DFT results

Calculations on Sc5Nb (space group Cmmm) with r2SCAN yield a hyperbolic bandwidth of 0.00 eV and a mean ε2 over 800–2500 nm (interband only, no Drude term) of 45.